Calculated properties

Task: estimate the r2SCAN result for LaWB4 [Pbam] (remark: with spin-orbit coupling).
Answer: energy above competing phases 41 meV/atom